- slab model of the antipolar orthorhombic Pbca ZrO2 (100) surface (free-standing, 6 cation layers), indexed on a 10.1 × 5.3 × 5.1 Å cell, at +3% biaxial strain, bare: r2SCAN on r2SCAN+rVV10 geometries (remark: not checked against measurements) energy of the equally strained crystal that it was cut from relative to the bulk monoclinic (P21/c) phase without strain 103.9 meV per cation
- unsupported 6-cation-layer (001) slab cleaved from ferroelectric o-Hf0.5Zr0.5O2 (Pca21), polar axis c, Hf and Zr in alternate planes, at +3% biaxial strain, bare, faces named by its polarization as cut: HSE06 on r2SCAN+rVV10 geometries (remark: not checked against measurements) energy of the equally strained crystal that it was cut from relative to the bulk monoclinic (P21/c) phase without strain 146.0 meV per cation